DFT results

r2SCAN meta-GGA gives In on Al's site at the Al core of the 90° Shockley partial in AlAs in F-43m (Burgers vector 1/6⟨112⟩, line along ⟨110⟩, glide plane (111), core structure: glide set, with the double-period reconstruction, one defect per 16.1 Å of line) (remark: this method missed its lab check in Si) a binding energy to the dislocation (positive = attractive) at a Fermi level 0.78 eV above the VBM of 0.38 eV and a binding energy to the dislocation (positive = attractive) at a Fermi level 1.29 eV above the VBM of 0.35 eV.
HSE06-D3(BJ) on r2SCAN+rVV10 geometries gives AbC/BcA-stacked HfSSe over SnS2 (Se, Hf and S planes from the bottom up) (sites lettered from the bottom, anions in capitals, strained to a common lattice) (remark: not checked against measurements) a potential step (top vacuum minus bottom vacuum) of 90.6 mV.
TASK on r2SCAN geometries gives Si-site-doped SiGe (F-43m) with 7.3×10²⁰ Cd atoms per cm³ (3.12% of that sublattice) (ordered alloy, periodic array of neutral dopants, at the undoped r2SCAN lattice, no spin-orbit coupling) (remark: not checked against measurements; its carriers are neither clearly free nor bound; the valence band edge is ill-defined) a theoretical VBM-referenced mean energy of the in-gap impurity band (IB) for minority spin of 0.13 eV, a theoretical lower edge of the minority-spin impurity band in the gap relative to the VBM of -0.06 eV, a theoretical E_top − E_VBM of the minority-spin in-gap impurity band of 0.39 eV, an in-gap impurity band (IB) occupancy for minority spin of 26 %, a fraction of the minority-spin in-gap impurity band localized on Cd of 12 % and a projection of the spin-down (minority) in-gap impurity band onto the atoms adjacent to Cd of 29 %.
r2SCAN+rVV10 predicts that O2 precursor or reactant on an unpassivated monoclinic ZrO2(001) surface (coverage 0.93 per nm², intact) (remark: not checked against measurements; the surface is metastable, as it has a lower form) has an adsorption energy, defined as E(adsorbate/surface) − E(surface) − E(free adsorbate) of -0.30 eV.